compound & space group & case & functional & remark & net unpaired spin inside the atomic Voronoi polyhedron [electrons] \\
\hline
diamond cubic elemental silicon & No. 227 & substitutional vanadium dopant, charge 0, spin 1/2, about D2d symmetry, nucleus: Si with 3 Si at 2.35 Å and 1 V at 2.45 Å, 2.45 Å from the atom with the most spin, mean of 4 alike & PBEsol on HSE06 geometries & the ground state is unsure; not a gapped ground state in this method; sensitive to the k-mesh & -0.016 \\
4H-carborundum & - & B_C–N_C, 4H polytype, charge +1, spin 1/2, on the hexagonal site of C and the quasi-cubic site of C, about C1 symmetry, nucleus: C with 4 Si at 1.89 to 1.91 Å, 3.07 Å from the atom with the most spin & r2SCAN on HSE06 geometries & - & 0.098 \\
monoclinic hafnium(IV) oxide & - & F_O–F_i, charge +1, spin 1/2, on the O site with 3 Hf at a mean 2.08 Å, about C1 symmetry, nucleus: F with 1 O at 2.13 Å, 3 Hf at 2.22 to 2.47 Å and 1 F at 2.29 Å, part of the defect, 2.13 Å from the atom with the most spin & r2SCAN on HSE06 geometries & a lower, rearranged state exists & 0.081 \\